Computed values

Task: estimate the r2SCAN shifted to the HSE06 gap result for NpLaLiO5 (#15).
Answer: refractive index at long wavelengths 1.99, electronic permittivity 3.96, refractive index at 589 nm 2.04, birefringence at long wavelengths 0.170, birefringence at 589 nm 0.174 and Abbe number 31

Q: What does r2SCAN+rVV10 shifted to the HSE06 gap give for TaNa3Se3S (#160)?
A: The refractive index at long wavelengths is 1.76, the electronic permittivity is 3.11, the refractive index at 589 nm is 1.85, the birefringence at long wavelengths is 0.033, the birefringence at 589 nm is 0.048 and the Abbe number is 12.

Task: estimate the r2SCAN+rVV10 shifted to the HSE06 gap result for PaCuKTe3 (#63).
Answer: refractive index at long wavelengths 2.61, electronic permittivity 6.79, refractive index at 589 nm 2.86, birefringence at long wavelengths 0.258, birefringence at 589 nm 0.356 and onset of direct absorption at 1 per μm 2.01 eV

Task: estimate the r2SCAN shifted to the HSE06 gap result for GaCaSrGeN (#11).
Answer: refractive index at long wavelengths 3.30, electronic permittivity 10.9, refractive index at 589 nm 3.30, birefringence at long wavelengths 0.794, birefringence at 589 nm 0.877 and onset of direct absorption at 1 per μm 1.49 eV

Q: What does r2SCAN+rVV10 shifted to the HSE06 gap give for PtAg2Br8 (#12)?
A: The refractive index at long wavelengths is 2.42, the electronic permittivity is 5.86, the refractive index at 589 nm is 3.39, the birefringence at long wavelengths is 0.814, the birefringence at 589 nm is 2.515 and the onset of direct absorption at 1 per μm is 2.02 eV.

Q: What does r2SCAN+rVV10 shifted to the HSE06 gap give for W3Se4S2 (#187)?
A: The refractive index at long wavelengths is 3.37, the electronic permittivity is 11.4, the refractive index at 589 nm is 4.11, the birefringence at long wavelengths is 0.715, the birefringence at 589 nm is 1.431 and the onset of direct absorption at 1 per μm is 1.91 eV.

Q: What does r2SCAN shifted to the HSE06 gap give for BiLiP2O7 (#4)?
A: The refractive index at long wavelengths is 1.75, the electronic permittivity is 3.06, the refractive index at 589 nm is 1.78, the birefringence at long wavelengths is 0.044, the birefringence at 589 nm is 0.045 and the Abbe number is 41.

Task: estimate the r2SCAN+rVV10 shifted to the HSE06 gap result for CeKSe2 (#166).
Answer: refractive index at long wavelengths 2.07, electronic permittivity 4.27, refractive index at 589 nm 2.13, birefringence at long wavelengths 0.109, birefringence at 589 nm 0.129 and Abbe number 21